DFT results

- LaIr6B4 (P6/mmm): r²SCAN compression modulus 245 GPa
- Y2GeCl2 (R-3m, #166): r2SCAN+D4 compression modulus 27 GPa
- In2Mg3S6 (C2/m, #12): GGA-PBEsol compression modulus 59 GPa
- CaSr2Sb2 (Ibam, #72): r2SCAN+rVV10 compression modulus 33 GPa
- PtMnSb (F-43m, #216): r²SCAN compression modulus 118 GPa
- VMoB2 (Amm2): r²SCAN compression modulus 307 GPa
- cubic boron arsenide: r²SCAN compression modulus 141 GPa [experimental value: bulk modulus = 142 GPa (cubic, single crystal)]
- Au5Ca4Ge3 (Cm, #8): r²SCAN compression modulus 75 GPa
- ZnZrNb2O8 (C2/c): r²SCAN compression modulus 133 GPa
- marcasite-type iron diphosphide: r²SCAN compression modulus 188 GPa
- Ga2Pd6Ni (Fmmm, #69): r²SCAN compression modulus 169 GPa
- Al3Co4Ti (R-3m, #166): r²SCAN compression modulus 174 GPa
- SnGa3Ni12 (Im-3m, #229): r²SCAN compression modulus 197 GPa
- MnRbIO6 (P312, #149): r2SCAN+U compression modulus 60 GPa
- BiGeSbO6 (P312): r²SCAN compression modulus 159 GPa
- TiBa3O5 (I4/mcm, #140): r²SCAN compression modulus 75 GPa